MgO (Fm-3m), Li on Mg's site next to N on O's site, charge -1, spin 1/2, about C4v symmetry, nucleus: Mg with 5 O at 2.06 to 2.11 Å and 1 N at 2.14 Å, 2.14 Å from the atom with the most spin; HSE06; C_Q(²⁵Mg): 2.40 MHz; EFG asymmetry parameter η: 0.00; net spin within the atom's Voronoi cell: 0.049 electrons; s-projected spin magnetization within the atom's PAW sphere: 0.005 electrons; site-projected net spin of p character (PAW sphere): 0.010 electrons; atomic d spin population ρ_d (PAW sphere): 0.006 electrons